First-principles data

crystal; symmetry; case; theory; bulk modulus K [GPa]
monoclinic Ba₅Mg; C2/m; -; PET-OMat-S (machine-learned potential); 9
cubic BaSrAgSb; F4̄3m; -; PET-MAD-S 1.6 (machine-learned potential); 33
trigonal ZnSiSe; P3m1; -; HSE; 58
monoclinic MnPd₂Co₃; C2/m; -; MACE-MPA-0 (machine-learned potential); 157
V5W3Pd4; Imm2; -; PET-OMat-S (machine-learned potential); 199
monoclinic InFe₅S₈; C2/m; -; MACE-MPA-0 (machine-learned potential); 62
trigonal Ti₂C; P3̄m1; -; GGA-PBEsol; 141
trigonal Fe₉Al₂Zn; P3̄m1; -; r²SCAN; 170
tetragonal Sr₃AsClBr₂; P4/mmm; -; MACE-MPA-0 (machine-learned potential); 30
Li2NbVSe4; P-6m2; -; PET-OMat-S (machine-learned potential); 63
cubic TiNiPb; F4̄3m; using the TiPtPb cell parameters; LDA; 63
Ca3Cd2AsP3; Cm; -; PET-OMAD-S (machine-learned potential); 54
CsGaSe2; C2/c; -; SOGGA; 14
K8AgAuBr6; Immm; -; PET-OMAD-S (machine-learned potential); 14
cubic ZrPdCuIn; F4̄3m; -; PET-OMat-S (machine-learned potential); 127
orthorhombic ScNbF₈; Amm2; -; PET-MAD-S 1.6+D3(BJ) (machine-learned potential); 44